We ran r²SCAN on Pt2SnSb (Pmmn) and found that its bulk elastic modulus is 142 GPa.

We ran r2SCAN+U on Ti15AlO32 (Cmmm) and found that its bulk elastic modulus is 233 GPa.

When Be2GeSiAs4 (P222_1) is calculated with r2SCAN+rVV10, the bulk elastic modulus is 82 GPa.

When Cd4SiTe6 (Cc) is calculated with r2SCAN+rVV10, the bulk elastic modulus is 31 GPa.

When RbSbS3 (P21) is calculated with r²SCAN, the bulk elastic modulus is 15 GPa.

When Hf15LaCa15AsO48 (P1) is calculated with r²SCAN, the bulk elastic modulus is 160 GPa.

When HfLaO3F (Pc) is calculated with r²SCAN, the bulk elastic modulus is 125 GPa.

When Mo2W4LaN9 (Amm2) is calculated with r²SCAN, the bulk elastic modulus is 229 GPa.